Computed values

Task: estimate the r2SCAN+rVV10 result for the clean Ag(111) surface after uptake of 6.9 I atoms/nm² (0.86 nm² slab cell) (remark: a rebuilt layer, which a real surface needn't reach).
Answer: Q_Bader (mean, before modification) of surface Ag that ends up bonded to 2 added I -0.02 e, mean Bader charge of surface Ag bonded to 2 added I, after modification 0.13 e, avg. Ag-Ag back bond length, surface before modification, intact bonds, surface Ag with 2 added I 2.881 Å and average backbond length to Ag after the modification for surface Ag bound to 2 of the added I (intact backbonds only) 2.885 Å

Task: estimate the r²SCAN result for the hop of a single Ge impurity into an adjacent Ta vacancy in Ta (Im-3m, No. 229) (migration path of 2.86 Å, initial-to-final site vector (0.5, 0.5, 0.5) in crystal coordinates) (remark: not checked against measurements).
Answer: activation barrier for the jump 0.49 eV

Task: estimate the r2SCAN-D4//ωB97X-D3(BJ) result for the encounter complex of SiHCl3 and SiH2 preceding the gas-phase insertion that yields SiH3SiCl3 (spin-zero state) (remark: not checked against measurements).
Answer: enthalpy change from the free reactants at 298 K -37.6 kJ/mol

Task: estimate the HSE06 on r2SCAN+rVV10 geometries result for (Zn, Si) co-doped layered hexagonal AlN with 16.7% Zn and 16.7% Si on the cation sites, layers held flat (fully relaxed, single Al32Zn8Si8N48 SQS) (remark: this method missed its lab check).
Answer: computed energy band gap (counting any defect levels) 3.52 eV

Q: What does PBE0-D3(BJ)//ωB97X-D3(BJ) give for the gas-phase DI channel e⁻ + SnF2Cl2 → 2e⁻ + SnF2Cl⁺ + Cl (remark: not checked against measurements)?
A: The minimum energy thermochemically required for the reaction at 0 K is 13.05 eV.

Q: What does B2GP-PLYP-D3(BJ)//ωB97X-D3(BJ) give for gaseous NbCl5(PH3) (name: pentachloro(phosphine)niobium) (remark: not checked against measurements)?
A: The ionisation energy (vertical) is 10.29 eV, the VEA is 2.48 eV, the AEA is 2.86 eV and the anion VDE is 3.10 eV.

Task: estimate the r2SCAN ΔSCF on r2SCAN+rVV10 geometries result for a surface Si atom (bonded to O and 2 Si, and to O of the adsorbate; 1.4 Å below the adsorbate-free surface's top heavy atom) beside reacted hexafluoroacetylacetone (enol) (inserted into a surface Si-Si bond) on Si(100)-(2×1), with one OH and one H on each dimer, and every OH on the same side of the row (coverage 0.85 per nm²) (remark: its lab check passed, but had no case like this; other products may be lower).
Answer: Si 2p3/2 binding energy (referenced to the vacuum level of the adsorbate-free surface, calibrated to one measured line) 105.50 eV, silicon 2p3/2 core-electron binding energy shift (ΔCEBE) from the same level in the substrate 1.93 eV, initial-state contribution to the Si 2p3/2 core-level shift relative to the substrate peak 1.18 eV and Si 2p3/2 XPS shift due to final-state effects, measured from the substrate's own peak 0.75 eV

Task: estimate the r2SCAN (VASP) result for Si_In at the (111) intrinsic stacking fault in InAs (F-43m, No. 216) (charge state +1) (remark: not checked against measurements; uncertain by about 0.005 eV from the potential step across the fault).
Answer: dopant segregation energy at the site closest to the fault plane, taken from the side of the polar fault with the lower dopant energy, negative values meaning segregation is favored 0.026 eV and dopant segregation energy at the most favorable site near the fault, taken from the side of the polar fault with the lower dopant energy, negative values meaning segregation is favored -0.007 eV

Q: What does r²SCAN give for polar orthorhombic (Pca21) ZrO2 with Ca on 3.12% of the cation sites and compensating vacancies on 1.56% of the O sites ((001) film at -1% biaxial strain, one quasi-random Zr31CaO63 cell, uniform polarization reversal with the polar and spacer layers swapping roles) (remark: not checked against measurements)?
A: The transition-state energy for polarization switching, relative to the initial polar state is 43.0 meV per formula unit, the end-point energy difference of the switching path (final minus initial) at fixed dopant arrangement is 20.5 meV per formula unit and the c-axis spontaneous polarization, half the polarization change on switching is 50.5 μC/cm2.

Task: estimate the harmonic transition-state theory on r2SCAN+rVV10//rev-vdW-DF2 result for the decomposition of surface-bound WCl4 to surface-bound WCl3 and chlorine adatom on W(110) (remark: the same calculation in rev-vdW-DF2 missed its lab check on barriers; further bonds break past the saddle).
Answer: base-10 logarithm of the forward reaction rate constant in s⁻¹ at 200 °C 12.8, base-10 logarithm of the forward reaction rate constant in s⁻¹ at 300 °C 12.8, base-10 logarithm of the forward reaction rate constant in s⁻¹ at 400 °C 12.8 and 300 °C reverse rate constant per site at unit coverages, log10(k/s⁻¹) 7.7

Task: estimate the transition-state theory on rev-vdW-DF2//r2SCAN+rVV10 result for the reaction O-H* + MoO2Cl2 → O-MoO2Cl* + HCl on amorphous Ta2O5 with 4.7 OH/nm² (10 Pa gas pressure, 1.27 nm² cell) (remark: this method missed its lab check on sticking probabilities; a higher saddle may lie on the way; a lower path may exist; a proton moves first, over the path's highest saddle; one patch of a glass that a learned potential made; other bonds change too; the slab has a lower form; with estimated vibrations).
Answer: log10 of the rate constant of the reverse reaction in s⁻¹ at 250 °C 12.3 and log10 γ (γ = reaction probability per collision) at 250 °C 0.0

Task: estimate the HSE06 on r2SCAN geometries result for a Zn atom (bonded to 3 O; 3.21 Å from the defect) at an O vacancy (charge 0; the missing O was bonded to 1 In and 2 Ga; nearest metals Ga at 1.5 Å, In at 1.9 Å, Ga at 2.7 Å, Zn at 3.2 Å and Zn at 3.3 Å) in low-density amorphous structure of InGaZnO4 at 4.75 grams per cubic centimetre (remark: such values missed their lab check; a learned potential made the glass).
Answer: electric quadrupole interaction constant C_Q(⁶⁷Zn) 52.6 MHz